{"compound": "TiSi(210) surface reaction SiClN(CH3)2* → SiN(CH3)2* + Cl* (Si-terminated slab, cell edges b < c < a)", "method": "harmonic transition-state theory on r2SCAN+rVV10//rev-vdW-DF2", "remark": "the same calculation in rev-vdW-DF2 missed its lab check on barriers", "log10 of the forward rate constant in s⁻¹ (200 °C)": 10.2, "log10 of the forward rate constant in s⁻¹ (300 °C)": 10.6, "log10 of the forward rate constant in s⁻¹ (400 °C)": 10.9, "log10 of the backward rate constant in s⁻¹ (300 °C, per site at unit coverages)": 10.7}
{"compound": "HfCp2Me2 adsorbed on hydroxylated α-Al2O3(0001), with 15.3 bridging OH per nm²", "system": "coverage 0.73 per nm², intact", "method": "HSE06-D3//r2SCAN+rVV10", "remark": "not checked against measurements", "adsorption energy (negative if bound) [eV]": -1.06}
{"compound": "a free-standing (100) film of 6 cation layers cut from non-polar orthorhombic (Pbcn) HfO2", "system": "indexed on a 4.9 × 5.7 × 5.2 Å cell, with 1 HF taken up on each face per 30 Å² cell", "method": "r2SCAN+rVV10", "remark": "not checked against measurements", "mean bond length of OH bound to 2 cations (at the surface) [Å]": 2.10, "mean Bader charge of OH bound to 2 cations (at the surface) [e]": -0.65}
{"compound": "bare Ru(0001)", "system": "F atom (bonded to C; one of 3 alike) of intact adsorbed CF3, coverage 0.99 per nm²", "method": "RPBE ΔSCF on r2SCAN+rVV10 geometries", "remark": "not checked against measurements", "core-level F 1s binding-energy shift (relative to F bonded to H in gaseous HF, after adding the adsorbate-free surface's work function) [eV]": -3.66}
{"compound": "CH2NC(CH3)NC(ads) → CHNC(CH3)NC(ads) + H(ads) on CoSi(100) with mixed Co/Si termination", "method": "harmonic transition-state theory on optB88-vdW//rev-vdW-DF2", "remark": "the same calculation in rev-vdW-DF2 missed its lab check on barriers", "log10 of the forward rate constant in s⁻¹ (200 °C)": 5.3, "log10 of the forward rate constant in s⁻¹ (300 °C)": 6.6, "log10 of the forward rate constant in s⁻¹ (400 °C)": 7.6, "log10 of the backward rate constant in s⁻¹ (300 °C, per site at unit coverages)": 9.3}
{"compound": "reaction Si3H8* + Cl* → SiH3SiH2SiH2* + HCl* on Si-terminated Mo3Si(110)", "method": "optB88-vdW//rev-vdW-DF2", "remark": "not checked against measurements; an adsorbate has partly split", "reaction energy (each species adsorbed separately) [eV]": 0.88}
{"compound": "amorphous ZrO2 on amorphous Al2O3", "system": "Zr atom (bonded to 7 O at 2.02 to 2.43 Å; 0.4 Å into the amorphous ZrO2 from the interface) in a stack", "method": "PBEsol ΔSCF on HSE06 geometries", "remark": "atoms' shifts narrowly missed their lab check; one small model of the interface", "core-level Zr 3d binding-energy shift (relative to the mean line inside the amorphous ZrO2) [eV]": 0.37, "initial-state part of the Zr 3d shift (relative to the mean line inside the amorphous ZrO2) [eV]": 0.26, "final-state (screening) part of the Zr 3d shift (relative to the mean line inside the amorphous ZrO2) [eV]": 0.11}
{"compound": "the aqueous cleavage of the Hf-O bond of Hf(OH)3-OSi(OH)3 (a cluster model of a silicate of Hf) by F⁻", "system": "3 further explicit waters, etchant at 1 mol/L, a path on which the metal first binds the new group", "method": "LC-ωPBE-D3(BJ)/SMD//B3LYP-D4", "remark": "this method missed its lab check; includes the metal's uptake of water; the metal may hold too few waters; forms with a further bridge, which can be much lower, were left out", "Gibbs energy of the reactant complex relative to the separated reactants (25 °C) [kJ/mol]": -15.2, "Gibbs energy of the first transition state relative to the separated reactants (Hf-F forms, 25 °C) [kJ/mol]": 10.6, "Gibbs energy of the first intermediate relative to the separated reactants (with the bond whole and a new group other than water on the metal, 25 °C) [kJ/mol]": -62.6, "Gibbs energy of the second transition state relative to the separated reactants (2 H transfers, 25 °C) [kJ/mol]": -32.8, "Gibbs energy of the second intermediate relative to the separated reactants (with the bond whole and a new group other than water on the metal, 25 °C) [kJ/mol]": -38.0, "Gibbs energy of the third transition state relative to the separated reactants (Hf-O breaks, 25 °C) [kJ/mol]": -12.3}
{"compound": "rearranged form of amorphous SiO2 with F, after replacing 0.7 O per nm² by 2 F each", "system": "removal of one surface atom as SiF4(g), 1.45 nm² cell", "method": "RPBE//r2SCAN+rVV10", "remark": "not checked against measurements; an upper bound; one patch of a glass that a learned potential made", "removal energy (at the easiest site found, with any ligands taken from the surface) [eV]": 3.35}
{"compound": "the gas-phase ion-pair formation e⁻ + FeCp2 → FeCp⁺ + Cp⁻ + e⁻", "method": "r2SCAN-D4//ωB97X-D3(BJ)", "remark": "not checked against measurements", "thermochemical threshold energy at 0 K [eV]": 9.55}
{"compound": "otherwise H-covered Si(001)-2×1", "system": "reaction C2H2(g) → C2H2* (addition to dangling bonds; one C atom bonds to each site) at the two atoms of one dimer (bare Ge and bare Ge), 2.36 nm² cell", "method": "transition-state theory on ωB97M-V//r2SCAN+rVV10 with a CCSD(T) cluster correction", "remark": "r2SCAN+rVV10 missed its lab check on barriers", "log10 of the rate constant of crossing the barrier in s⁻¹ (from the adsorbed state, 800 °C)": 10.1, "log10 of the rate constant of crossing the barrier in s⁻¹ (from the adsorbed state, 1000 °C)": 10.4}
{"compound": "GeH4 on a clean silicon (100) surface, p(2×2) reconstruction with asymmetric (buckled) dimers", "system": "coverage 0.85 per nm², intact", "method": "r2SCAN+rVV10", "remark": "at best metastable, as a reacted form is lower in r2SCAN+rVV10", "shortest bond from adsorbate H to surface Si [Å]": 1.78, "largest change in Ge-H bond length on adsorption [Å]": 0.104}
{"compound": "4H-SiC", "space_group": "P63mc", "system": "vacancy of Si, 4H polytype, charge -3, spin 1/2, on the quasi-cubic site of Si, about Cs symmetry, nucleus: C with 3 Si at 1.83 to 1.84 Å, with the most spin", "method": "DD-PBE0 on HSE06 geometries", "isotropic ¹³C hyperfine coupling a [MHz]": 101, "axial ¹³C hyperfine coupling b (A∥ = a + 2b) [MHz]": 54.3, "net spin on the atom (in its Voronoi cell) [electrons]": 0.616}
{"compound": "ordered Hf0.5Zr0.5O2", "space_group": "Pc, no. 7", "system": "Zn substituting for Hf (ZnHf), an ordered alloy, in its lowest form at each charge", "method": "DFT-r2SCAN", "remark": "a doubtful state; not checked against measurements", "transition level above valence band (0/-2) [eV]": 0.55, "pressure coefficient of the transition level's height above the valence band (0/-2) [meV/GPa]": -4, "pressure coefficient of the transition level's depth below the conduction band (0/-2) [meV/GPa]": 17}
{"compound": "GaN", "space_group": "P63mc, no. 186", "system": "ordered alloy with scandium at a site fraction x = 1/2 on the gallium sublattice, wurtzite structure, neutral GaScN2 cell of symmetry P3m1, Sc fills whole (0001) planes, in tension along [0001], other stresses relaxed", "method": "DFT-r2SCAN", "strain energy (at 1% tensile strain) [meV/atom]": 0.6, "strain energy (at 2.5% tensile strain) [meV/atom]": 3.7, "strain energy (at 5% tensile strain) [meV/atom]": 15.6, "strain energy (at 7.5% tensile strain) [meV/atom]": 36.7, "strain energy (at 10% tensile strain) [meV/atom]": 67.1, "strain energy (at 12.5% tensile strain) [meV/atom]": 105.8}
{"compound": "gas-phase reaction Se(SiMe3)2 → Se(SiMe3) + SiMe3", "method": "r2SCAN-D4//PBE0-D3(BJ)", "bond dissociation enthalpy at 298 K [kJ/mol]": 329.6}
{"compound": "β-Si3N4", "space_group": "P63/m, no. 176", "system": "N-on-Si antisite (NSi), net spin 0 μB at charge -3 and 1 μB at charge -4, in a metastable form at charge -3", "method": "DD-r2SCAN", "remark": "a lower electronic state was found; one charge is never the lowest (negative U); the same atoms are lower as another defect; an unsure charge correction; from an extrapolated curve; such values missed their lab check", "relaxation energy (charge -4, from the geometry of charge -3) [eV]": 4.02}
{"compound": "neutral loss of SeBr3 from rearranged gaseous SeBr4⁺ yielding Br⁺", "method": "ωB97M-V//ωB97X-D3(BJ)", "remark": "not checked against measurements", "dissociation energy at 0 K [eV]": 4.38}
{"compound": "Si–Si bond cleavage in the silicon cluster model Si(SiH3)(OH)2-SiH3 by two HF molecules in aqueous solution", "system": "3 further explicit waters, etchant at 1 mol/L, its parts already together, associative path", "method": "r2SCAN-D4/SMD//B3LYP-D4", "remark": "this method missed its lab check", "Gibbs energy of the reactant complex relative to the separated reactants (25 °C) [kJ/mol]": 18.7, "Gibbs energy of the first transition state relative to the separated reactants (Si-F forms and 3 H transfers, 25 °C) [kJ/mol]": 51.0, "Gibbs energy of the intermediate relative to the separated reactants (adduct, 25 °C) [kJ/mol]": 37.9, "Gibbs energy of the second transition state relative to the separated reactants (Si-Si breaks and 3 H transfers, 25 °C) [kJ/mol]": 71.8, "Gibbs energy of the product complex relative to the separated reactants (25 °C) [kJ/mol]": -103.4}
{"compound": "antiparallel bilayer of InSe in AbbA CbbC stacking", "system": "sites lettered from the bottom, anions in capitals", "method": "rev-vdW-DF2 with spin-orbit coupling", "remark": "not checked against measurements", "calculated band gap [eV]": 0.90}
{"compound": "one F atom replacing one O atom in a-InGaZnO4", "system": "at an O site originally bonded to Zn at 1.96 Å, In at 2.03 Å, In at 2.08 Å", "method": "DFT-r2SCAN", "remark": "a learned potential made the glass; not checked against measurements; one site in one model", "reaction energy of filling the O vacancy (negative if favourable) (from ½F2, charge 0 when empty and +1 when filled, Fermi level at the conduction band minimum) [eV]": -4.20, "reaction energy of filling the O vacancy (negative if favourable) (from ½F2, charge +2 when empty and +1 when filled, Fermi level at the conduction band minimum) [eV]": -4.05}
{"compound": "Pu2C3-type La2C3", "system": "r2SCAN structure", "method": "LAK + Boltzmann transport with a constant relaxation time", "remark": "the same calculation in r2SCAN missed its lab check on Hall coefficients for a constant mean free path", "ordinary weak-field Hall coefficient at 295 K (negative if electron-like) [×10⁻¹⁰ m³/C]": -3.52}
{"compound": "the transition state of the gas-phase ligand exchange MoF6 + Al(CH3)3 → Mo(CH3)F5 + Al(CH3)2F", "system": "singlet path", "method": "ωB97X-D3(BJ)", "Mo-F distance (breaking bond) [Å]": 1.92, "Mo-F Mayer bond order (breaking bond)": 0.62, "Al-C distance (breaking bond) [Å]": 1.98, "Al-C Mayer bond order (breaking bond)": 0.97, "Mo-C distance (forming bond) [Å]": 3.34, "Mo-C Mayer bond order (forming bond)": 0.13}
{"compound": "amorphous In-Ga-Zn oxide (In:Ga:Zn = 1:2:1)", "system": "In atom (neighbours O at 2.07, 2.09, 2.12 and 2.23 Å; nearest metal Ga at 2.87 Å; 1.93 Å from the defect) at an O vacancy (charge +1; the missing O was bonded to 1 In, 2 Ga and 1 Zn; nearest metals Ga at 1.8 Å, In at 1.9 Å, Ga at 2.1 Å, Zn at 2.5 Å and Zn at 3.5 Å)", "method": "HSE06 on r2SCAN geometries", "remark": "a learned potential made the glass; this form is never the stable one in HSE06", "net s spin on the atom (in its PAW sphere) [electrons]": 0.048, "net p spin on the atom (in its PAW sphere) [electrons]": 0.069, "net d spin on the atom (in its PAW sphere) [electrons]": 0.017}
{"compound": "amorphous TiO2 with 4.1 OH per nm²", "system": "tricarbonyl(2,3-dimethylbutadiene)ruthenium adsorbed, 1.46 nm² cell", "method": "transition-state theory on rev-vdW-DF2//r2SCAN+rVV10", "remark": "not checked against measurements; one patch of a glass that a learned potential made", "Arrhenius activation energy of molecular desorption (250 °C) [eV]": 0.70, "log10 of the rate constant of molecular desorption in s⁻¹ (150 °C)": 9.8, "log10 of the rate constant of molecular desorption in s⁻¹ (250 °C)": 11.5, "log10 of the rate constant of molecular desorption in s⁻¹ (350 °C)": 12.5}
{"compound": "free-standing (100) slab of antipolar orthorhombic (Pbca) ZrO2 with 6 cation layers", "system": "indexed on a 10.1 × 5.3 × 5.1 Å cell, with 3 H2O taken up on each face per 27 Å² cell", "method": "r2SCAN+rVV10", "remark": "not checked against measurements", "energy relative to the bulk monoclinic (P21/c) phase and free H2O at 0 K [meV per cation]": -120.7, "energy of the crystal that it was cut from relative to the bulk monoclinic (P21/c) phase [meV per cation]": 21.0}
{"compound": "Cu(111) slab carrying adsorbed Cu(cyclo[CH2CH2CHCHCH2CHCHCH])", "method": "optB88-vdW//rev-vdW-DF2", "remark": "the same calculation in rev-vdW-DF2 missed its lab check", "formation energy (against Cu(s), CH4(g) and H2(g)) [eV]": 8.34}
{"compound": "gas-phase reaction GaMe2(NHEt) → GaMe2 + NHEt", "method": "ωB97M(2)//PBE0-D3(BJ)", "remark": "not checked against measurements", "bond dissociation enthalpy at 298 K [kJ/mol]": 369.4}
{"compound": "Ir", "space_group": "Fm-3m, no. 225", "system": "Br at a vacancy trap site, Br next to 12 Ir, including the vacancy's formation, Br taken from HBr with release of H2", "method": "PBEsol on rescaled r2SCAN geometries", "remark": "not checked against measurements", "solution energy (without zero-point energy) [eV]": 4.80, "solution energy (with zero-point energy from r2SCAN) [eV]": 4.78}
{"compound": "amorphous 3:1:2 indium-gallium-zinc oxide", "system": "O atom (bonded to 2 In and 1 Zn; 3.82 Å from the defect) at interstitial H (charge -1; as a hydroxyl; nearest metals Zn at 2.3 Å, Zn at 2.5 Å, In at 2.8 Å, In at 2.8 Å and Zn at 2.9 Å)", "method": "DFT-r2SCAN", "remark": "such values missed their lab check; a learned potential made the glass; it may ionize in a larger cell; metals trap two of the electrons, and in HSE06 such forms are almost never as stable as charge +1", "quadrupole coupling C_Q of ¹⁷O [MHz]": 5.17, "field-gradient asymmetry η": 0.42}
{"compound": "CH3Cl on Si-terminated NiSi2(111)", "method": "r2SCAN+rVV10//rev-vdW-DF2", "remark": "the same calculation in rev-vdW-DF2 missed its lab check on binding energies", "harmonic free energy of adsorption at 10 Pa (200 °C) [eV]": 0.74, "harmonic free energy of adsorption at 10 Pa (300 °C) [eV]": 0.94, "harmonic free energy of adsorption at 10 Pa (400 °C) [eV]": 1.13}
{"compound": "reaction AlH(CH3)2(g) + SiH2Cl2(g) → AlH(SiHCl2)(CH3)(g) + CH4(g)", "method": "ωB97M-V//ωB97X-D3(BJ)", "remark": "not checked against measurements", "activation enthalpy at 298 K (from separated reactants, singlet path) [kJ/mol]": 131.1}